Compound & Symmetry & Theory & Remark & Formation energy [eV per atom] \\
\hline
MgVPO$_2$F$_8$ & Cm, #8 & BEEF-vdW & - & -2.74 \\
WGe$_5$C$_6$ & C222, #21 & PET-OMat-S (machine-learned potential) & - & 0.55 \\
Ga$_4$NP$_2$As & R3m, #160 & DFT-LDA & - & -0.29 \\
YIrP2 & I-4m2 & RPA@r2SCAN & doubtful: it includes the strain energy of another functional's geometry & -1.00 \\
YLiO$_2$ & R-3m, #166 & HSE06 hybrid DFT & - & -3.01 \\
Cr$_6$Al$_2$GaC$_3$ & C2/m, #12 & HSE06 hybrid DFT & doubtful & 0.09 \\
Cr$_4$In & I4/m, #87 & MACE-MPA-0 (machine-learned potential) & - & 0.29 \\
GeSi3C4 & P-4m2 & RPA@r2SCAN & - & -0.19 \\
Sc$_2$InAlN$_4$ & P4mm, #99 & GGA-PBEsol & - & -1.25 \\
tetragonal Ni$_{2}$PdIrGe$_{2}$ & P4mm & GGA-PBEsol & - & -0.36 \\
Ga$_2$AlInN$_2$As$_2$ & Pm, #6 & GGA-PBEsol & - & -0.33 \\
Cs$_2$BaMgI$_2$Br$_4$ & I4/mmm, #139 & r2SCAN meta-GGA & - & -2.06 \\
Y$_2$Se$_3$ & C2/c, #15 & GGA-PBEsol & - & -1.88 \\
SiGe$_4$C & P3m1, #156 & DFT-LDA & - & 0.44 \\
Y3LuB4 & Cm & HSE06 hybrid DFT & - & -0.44 \\
Cu$_3$Al$_2$NiO$_6$ & C2/m, #12 & r2SCAN meta-GGA & - & -1.84 \\
Hf2Sn & I4/mmm & r2SCAN meta-GGA & - & -0.33 \\
CaMgLi & I4mm, #107 & PET-OMat-S (machine-learned potential) & - & -0.04 \\
LaNbO$_4$ & C2/m, #12 & GGA-PBEsol & - & -3.08 \\
LiPbBr3 & P21/m & r2SCAN+rVV10 & - & -1.49 \\
CaZnIn$_5$ & P4/mmm, #123 & PET-MAD-S 1.6 (machine-learned potential) & - & -0.21 \\
Sc2TiNbGe2 & P-4m2 & PET-OMat-S (machine-learned potential) & - & -0.70 \\
MoPd$_3$ & I4/mmm, #139 & GGA-PBEsol & - & -0.09 \\
MgGa$_4$ & I4/m, #87 & HSE06 hybrid DFT & doubtful: it includes the strain energy of another functional's geometry & -0.03 \\
CoNi$_2$Cd$_3$ & P4/mmm, #123 & GGA-PBEsol & - & 0.16 \\
Ba$_2$MgCu & R3m, #160 & r2SCAN meta-GGA & - & 0.03 \\
Ti4AsInN2 & P-6m2 & GGA-PBEsol & - & -1.33 \\
Rb$_2$Na$_2$HfTe$_4$ & C222, #21 & PET-OMat-S (machine-learned potential) & - & -0.96 \\
RuAl$_2$ & I4/mmm, #139 & HSE06 hybrid DFT & doubtful: it includes the strain energy of another functional's geometry & -0.89 \\
RbKAuSb & Ama2 & r2SCAN-L & doubtful: it includes the strain energy of another functional's geometry & -0.59 \\
ZrNbCN & P2$_1$/m, #11 & r2SCAN meta-GGA & - & -1.27 \\
Sn2PbSi & P3m1 & PET-OMat-S (machine-learned potential) & - & 0.21 \\